{"compound": "ordered Ge0.125Si0.875", "space_group": "#38", "system": "pressurized to 6 GPa", "method": "PET-OMAD-S (machine-learned potential)", "volume [Å³/atom]": 19.1}